DFT results

[r²SCAN] GaIn5P4Sb2 [Pmm2], (010) in-plane biaxial strain of +0.8%: ΔE vs. the undeformed cell = 1.258 meV/atom, average in-plane normal stress (+ tensile, − compressive) = 0.952 GPa